Computed values

compound & space group & functional & lowest optical-branch frequency at the BZ center (negative for an imaginary mode) [cm⁻¹] \\
\hline
CO$_{2}$ (carbon dioxide) & #167 & r2SCAN+D3(BJ) & 26.48 \\